With r²SCAN with HSE06 band edges, we obtain for a vacant Ca site in zircon-type calcium chromate(VI) an emission FWHM at 300 K for electron capture in charge state -1 of 0.50 eV.
With r2SCAN, we obtain for the hexagonal NbFeB (10-10) surface in P-62m, #189 (terminated by Fe over NbFeB) an electron work function of 4.08 eV.
Calculations on the complex formed by an O substitutional on N and a C substitutional on N in AlN (aluminium nitride) with PBE0 yield a (2+/+) charge transition level above the VBM of 0.59 eV, a (+/0) charge transition level above the VBM of 1.51 eV and a (0/2−) charge transition level above the VBM of 5.94 eV.
Calculations on the complex formed by a vacant Ga site and a Sn substitutional on Ga in monoclinic gallium sesquioxide with HSE06 (remark: Sn_Ga–v_Ga can rearrange into a lower defect) yield a metastable (+/0) charge transition level above the VBM of 1.15 eV, a metastable (+/0) charge transition level below the CBM of 3.03 eV, a metastable (0/−) charge transition level above the VBM of 1.92 eV, a metastable (0/−) charge transition level below the CBM of 2.27 eV, a metastable (−/2−) charge transition level above the VBM of 1.59 eV and a metastable (−/2−) charge transition level below the CBM of 2.60 eV.
With r2SCAN, we obtain for the trigonal BaRu2O6 (11-20) surface in P-31m, #162 (terminated by 2 O over O) a calculated surface bandgap E_g of 0.37 eV.
Calculations on the trigonal Co2GaGe2 (10-10) surface in P-3m1, #164 (terminated by CoGe over CoGe) with r2SCAN yield an electron work function of 4.69 eV.
With r2SCAN, we obtain for arsenic dissolved at low concentration in Chevrel-phase SrMo6S8 (remark: it replaces S) a heat of solution ΔH_sol at the solubility limit of 0.60 eV and a volume change ΔV of -1.8 Å³ per solute atom.
Calculations on the rhombohedral Y8SiTe4Se3 (10-11) surface in R-3m, #166 (terminated by a half-occupied layer of Y over 2 Y, SiTe2Se, 2 Y, 2 Y and Te2Se2) with r²SCAN+rVV10 yield an electron work function of 3.43 eV.